trigonal Y$_3$PdNiCuAl$_3$ [#143], neutral $\mathrm{Pd_{Al}}$ center, 27-atom cell, from the pure elements
functional: MACE-MPA-0 (machine-learned potential)
E$_f$: -0.1 eV

rhombohedral francium osmium fluoride (FrOsF$_6$) [#148], neutral $\mathrm{F_{i}}$ center, 24-atom cell, from the pure elements
functional: PBEsol
E$_f$: 0.4 eV